Calculated properties

Formula & Space group & Case & Method & Density of states within about 0.4 eV of the Fermi energy [states/eV per atom] \\
\hline
La$_3$In$_4$Cl & I4/mcm & -4.5% (100) biaxial strain & r2SCAN+rVV10 & 0.355 \\